First-principles data

CoCp(CO)2 adsorbed on bare Rh(111), coverage 1.01 × 10¹⁴ cm⁻², molecular state by vdW-DF2 (remark: the same calculation in r2SCAN+rVV10 missed its lab check; at best metastable, as a reacted form is lower in r2SCAN+rVV10) -> adsorption energy (negative if bound) -1.76 eV
HCl-adsorbed slab of hydroxylated β-Ga2O3(010) with 5.8 terminal OH and 5.8 bridging OH per nm², coverage 0.73 × 10¹⁴ cm⁻², molecular state by rev-vdW-DF2//r²SCAN+rVV10 (remark: not checked against measurements; at best metastable, as a reacted form is lower in r2SCAN+rVV10) -> adsorption energy (negative if bound) -0.48 eV